DFT results

| Crystal | Case | Functional | Remark | Result |
|---|---|---|---|---|
| (101) surface of α-cristobalite SiO2 with 4.9 Q³ silanols/nm² | band of the Si-O stretch of O bonded to Hf and Si (mixed with the Hf-O stretch of O bonded to Hf and Si; one mode per cell) at the reacting site before the step O-HfI3* + NH3 → O-HfI2(NH2)* + HI (earlier: HfI4 binds at O-H and loses I as HI), A_cell = 1.6 nm² | PBEsol | such values missed their lab check in r2SCAN+rVV10 | harm. freq. 995 cm^-1 |
| NiCl2(10-14) | ligand transfer Cl* + Hdmae → dmae* + HCl (dmae = 2-dimethylaminoethoxide), which hands dmae to a top Ni atom (originally bonded to 5 Cl), 1.44 nm² cell | RPBE//r2SCAN+rVV10 | not checked against measurements | adsorption energy before reaction (negative if bound) -0.06 eV; ΔE from separated reactants to adsorbed products, prior to desorption 0.45 eV; reaction energy with the surface in its lowest-energy configuration found, separated reactants to separated products 0.30 eV |